Simulation summary

Formula & Symmetry & Theory & Result \\
\hline
K₂UOs₃O₁₂ & C2, monoclinic & r²SCAN & Bader volume averaged over K sites 23.5 Å³; Bader volume averaged over U sites 14.4 Å³; Bader volume averaged over Os sites 10.4 Å³; Bader volume averaged over O sites 14.9 Å³ \\
Ba2ZnF6 & I4/mmm & r²SCAN & Bader volume averaged over Ba sites 23.2 Å³; Bader volume averaged over Zn sites 8.2 Å³; Bader volume averaged over F sites 13.5 Å³ \\
Ni₅Ga₄Al & P4/mmm, tetragonal & r²SCAN & Bader volume averaged over Ni sites 13.1 Å³; Bader volume averaged over Ga sites 11.9 Å³; Bader volume averaged over Al sites 5.7 Å³ \\
TaCo & Pnma & r²SCAN & Bader volume averaged over Ta sites 14.2 Å³; Bader volume averaged over Co sites 14.2 Å³ \\